First-principles data

Compound	Symmetry	Case	Method	Remark	Quadrupole coupling eQVzz/h of ⁶⁹Ga [MHz]	Net spin on the atom (in its Voronoi cell) [electrons]
β-Ga₂O₃	C2/m	Oᵢ defect, charge -1, spin 1/2, about Ci symmetry, nucleus: Ga with 6 O at 1.93 to 2.15 Å, 2.53 Å from the atom with the most spin, mean of 2 alike	PBEsol on HSE06 geometries	this charge is never the stable one	19.4	-0.003
wurtzite GaN	P6₃mc	F_N defect, charge +1, spin 1/2, about Cs symmetry, nucleus: Ga with 4 N at 1.94 to 1.95 Å, 3.13 Å from the atom with the most spin, mean of 2 alike	r2SCAN on HSE06 geometries	this charge is never the stable one	-3.29	0.009